Simulation summary

Calculations on RhCl(PF3)2 adsorbed on Rh(111) with a precoverage of 6.4 CH3 nm⁻² (1.57 nm² cell) with rev-vdW-DF2 (remark: this method missed its lab check on clean surfaces; it may split as it lands) yield an E_ads − E_ads(clean surface), positive if weaker of 0.51 eV.